Calculated properties

1. Cs4Mg2SbAsI2 [P1]: LDA ΔE_mix vs. Ima2 Cs2MgAsI and Ima2 Cs2MgSbI -0.865 meV/atom